Simulation summary

amorphous HfO₂ with a surface F density of 6.7 nm⁻², reaction HfCl4 → HfCl3* + Cl*, 1.19 nm² cell
functional: rev-vdW-DF2//r2SCAN+rVV10
remark: not checked against measurements; one patch of a glass that a learned potential made; the slab has a lower form
adsorbed-product state energy with respect to the isolated reactants: -1.43 eV